1. Sr₃Y(BO₃)₃ (space group R3̄): r2SCAN average volume per atom 13 Å^3/atom